DFT-HSE06 predicts that FeH5K2 [C2/m] has a calculated band gap of 2.87 eV.
DFT-HSE06 predicts that BaBiO3 [I4/m] has a calculated direct band gap of 1.85 eV.